[DFT-PBEsol] niobium gallium carbide MAX phase [P6₃/mmc], substitutional Fe on the Ga site (Fe_Ga), with 25% iron: density of states within about 0.4 eV of the Fermi level = 0.453 states/eV per atom, spin polarisation near the Fermi level = -2.65 %, net spin moment of the cell = 1.073 μB, largest spin moment on one atom = 1.341 μB
[SOGGA] Ni7Sn8 [P2/m]: density of states within about 0.4 eV of the Fermi level = 0.427 states/eV per atom
[DFT-r2SCAN] lithium niobite (LiNbO₂), substitutional Na on the Nb site (Na_Nb), sublattice concentration 1/8 (remark: doubtful: the moment doesn't fit the electron count, so bands are partly filled on this k-mesh): net spin moment of the cell = 2.125 μB, largest spin moment on one atom = 0.330 μB
[mBEEF] zirconium titanium boride ZrTiB [Cm]: volume = 15 Å³ per atom
[vdW-DF3-opt2] Ta3Al2 [P4/mbm] (remark: doubtful: it includes the strain energy of another functional's geometry): formation energy = -0.2 eV per atom
[HISS] zirconium diiodide (ZrI₂), substitutional Cl on the I site (Cl_I) (site 1 of 2) in a sheet, sublattice concentration 1/24: electron affinity = 3.7 eV
[MACE-MPA-0+D3(BJ) (machine-learned potential)] InAsO4 [I41/amd], (110) surface, 9.7 Å film: surface energy = 0.7 J/m²
[DFT-HSE06] La3Ag2Zn [P4/mmm], (101) surface, 10.6 Å film (remark: doubtful): density of states within about 0.2 eV of the Fermi level = 0.792 states/eV per atom